{"formula": "(100)-oriented monoclinic Sr3Zn2In4 surface", "sg": "C2/m, no. 12", "case": "Sr-terminated, with In beneath and, on the other side, In-terminated, with Sr beneath", "xc": "DFT (r2SCAN)", "mean surface energy [J/m²]": 0.65, "mean tensile surface stress averaged over directions [N/m]": 0.0}